[PBEsol] zinc blende Ge0.5Si0.5, Pb dopant on a Ge site (Pb_Ge), ordered structure, neutral charge state: diagonal element of the isotropic on-site force-constant matrix of Pb = 10.7 eV/Å²
[HSE06] wurtzite AlN, Pb dopant on an Al site (Pb_Al), q = +1 (remark: from a small supercell, whose images affect the defect strongly): minimum principal value of the onsite force-constant tensor Φ_ii of the lead atom = 23.6 eV/Å², on-site force constant of Pb along the intermediate principal axis = 25.7 eV/Å², on-site force constant of Pb along the stiffest direction = 25.7 eV/Å²